Simulation summary

crystal	space group	system	method	remark	result
orthorhombic InGa6As5Bi2	Imm2	-	PBEsol	-	density of states within about 0.4 eV of the Fermi level 0.104 states/eV per atom
trigonal Au3Ag4Cu2In3	P3m1	-	r2SCAN+rVV10	-	density of states within about 0.4 eV of the Fermi level 0.246 states/eV per atom
monoclinic NiPd3Au2Sn8	Pm	-	PBEsol	-	density of states within about 0.4 eV of the Fermi level 0.365 states/eV per atom
Mo3VS8	P63/mmc	-	rVV10	-	density of states within about 0.4 eV of the Fermi level 0.384 states/eV per atom; shear modulus (Hill average) 32.70 GPa; Young's modulus (Hill average) 82.36 GPa; highest zone-centre vibration of the computed cell 422.2 cm⁻¹; energy relative to the Pmm2 order 1.775 meV/atom; Poisson's ratio (Hill average) 0.259
Co6NiTa2V2	P3m1	-1.5% biaxial strain in the (0001) plane	r²SCAN	-	density of states within about 0.4 eV of the Fermi level 0.814 states/eV per atom; energy relative to the unstrained cell 8.547 meV/atom; mean in-plane stress, positive in tension -7.610 GPa
trigonal LaIrBiO6	P-31c	-	r²SCAN	-	density of states within about 0.4 eV of the Fermi level 0.318 states/eV per atom; spin polarisation near the Fermi level -62.37 %; largest spin moment on one atom 0.681 μB
monoclinic C18H8N4Te2	C2/m	under 1 GPa	rVV10	-	density of states within about 0.4 eV of the Fermi level 0.150 states/eV per atom
tetragonal Ti4ZnRh	P4/nmm	+1.5% uniaxial deformation along [110], cell otherwise fixed	PBEsol	-	density of states within about 0.4 eV of the Fermi level 0.752 states/eV per atom; energy relative to the unstrained cell 1.936 meV/atom; uniaxial stress, positive in tension 3.395 GPa
orthorhombic Fe5In2Si	Fmmm	constrained to the Fe5Al2Si lattice	PBEsol	-	density of states within about 0.4 eV of the Fermi level 0.901 states/eV per atom; largest spin moment on one atom 2.035 μB
tetragonal Ba4Zn6TlInSn8	I-42m	-	PBEsol	doubtful	density of states within about 0.4 eV of the Fermi level 0.252 states/eV per atom
orthorhombic Ta3ReS6Se2	Imm2	-	HSE06+D3(BJ)	-	density of states within about 0.4 eV of the Fermi level 0.280 states/eV per atom
triclinic Hf2Ti7C6	P1	-	HSE06	-	density of states within about 0.4 eV of the Fermi level 0.403 states/eV per atom